DFT results

We ran SCAN0 on breyite (CaSiO3) [P-1] and found that its theoretical widest gap near the Fermi level is 7.619 eV and its theoretical gap between filled and empty levels is 7.619 eV. We ran rMS-RPBEl on CdSnTe2 [P4/mmm] and found that its theoretical band gap is 0.0 eV. We ran PET-OMAD-S (machine-learned potential) on a zinc dopant on a vanadium site in D022 Al3V (1 in 9) and found that its substitution energy is 1.6 eV. We ran HSE06 hybrid DFT on a neutral aluminum monovacancy in Al3AuRh2Zr3 [No. 189] (27-atom cell) and found that its density of states within about 0.4 eV of the Fermi level is 0.327 states/eV per atom. When Cd substituting for In (site 3 of 3) in In5Al2As7 [I-4m2] (1 in 10) is calculated with HSE06 hybrid DFT, the theoretical widest gap near the Fermi level is 0.804 eV and the theoretical gap between filled and empty levels is 0.000 eV. When a (101) slab of Mg2Pd [No. 140] (8.4 Å film) is calculated with GGA-PBEsol, the surface energy is 1.1 J/m². We ran r2SCAN meta-GGA on a bismuth dopant on a germanium site (site 1 of 2) in Ag4CdGe2S7 [No. 9] (1 in 4) and found that its substitution energy is 1.3 eV. We ran mBEEF on neutral interstitial ruthenium in O6RuTeTl [No. 149] (27-atom cell) and found that its density of states within about 0.4 eV of the Fermi level is 0.338 states/eV per atom, its spin polarisation near the Fermi level is -26.00 %, its net spin moment of the cell is 3.721 μB and its largest spin moment on one atom is 0.937 μB. When Cd2HgS3 [No. 156] is calculated with GGA-PBEsol, the formation energy is -0.5 eV per atom. We ran r2SCAN meta-GGA on a neutral Co interstitial in HfCoAl2 [P4/mmm] (32-atom cell) and found that its largest shift of a host atom is 0.646 Å. We ran HSE06 hybrid DFT on a bromine dopant on an oxygen site (3-fold site) in O4Pb3 [No. 55] (1 in 16) (remark: doubtful: it relaxed to a cell whose proportions differ from the given one's by over 8%) and found that its theoretical widest gap near the Fermi level is 1.312 eV and its theoretical gap between filled and empty levels is 0.000 eV. In the lab, undoped O4Pb3 (red lead, P42/mbc) shows a band gap of 2.25 eV. We ran DFT-LDA on Te substituting for Zn in zinc-blende ZnS [F-43m] (1 in 16) (remark: doubtful: it includes the strain energy of another functional's geometry) and found that its substitution energy is 3.8 eV. We ran SevenNet-l3i5 (machine-learned potential) on a (010) slab of Li3O4Sb [No. 13] (12.2 Å film) and found that its surface energy is 1.7 J/m². We ran r2SCAN meta-GGA on a (11-20) slab of AgCu5Ni [No. 160] (3.9 Å film) and found that its mean distance to the nearest neighbour is 2.434 Å, its distance between the film's outermost nuclei is 3.032 Å and its shortest distance between two atoms is 2.236 Å. When a (110) slab of Fe3LaTa2 [No. 123] (6.4 Å film) is calculated with r2SCAN meta-GGA, the density of states within about 0.2 eV of the Fermi level is 0.898 states/eV per atom, the spin polarisation near the Fermi level is -11.99 % and the largest spin moment on one atom is 2.498 μB. When a neutral Li interstitial in ZrSnPt2S8 [P3m1] (36-atom cell) is calculated with r2SCAN+rVV10, the largest shift of a host atom is 0.216 Å.